DFT results

| Compound | Space group | Functional | Net moment [μB per atom] |
|---|---|---|---|
| Ca1 Co1 Si1 | #62 | r²SCAN | 0.00 |